Simulation summary

Within MS1, Ba3Cu6Si2Ge [C2/m] (remark: doubtful: it includes the strain energy of another functional's geometry) is found to have a mixing enthalpy with respect to R-3m BaCu2Si and R-3m BaCu2Ge of 0.029 meV per atom.